Simulation summary

- Ga$_6$SeS$_5$ (space group #8), (100) in-plane biaxial strain of +3%, no out-of-plane cell relaxation: PBE+D3(BJ) average in-plane stress (σ$_{xx}$ + σ$_{yy}$)/2 (tensile > 0) 2.544 GPa
- Sn2PbSeTe2 (space group P3m1): DFT-PBEsol compression modulus 49 GPa
- SnGe3Si2N8 (space group Pm), +1% biaxial strain in the (010) plane: DFT-PBE strain-induced change in total energy 2.795 meV per atom, average in-plane stress (σ$_{xx}$ + σ$_{yy}$)/2 (tensile > 0) 3.729 GPa
- MgZnTe2 (space group P3m1): DFT-PBEsol CBM effective mass 0.13 m₀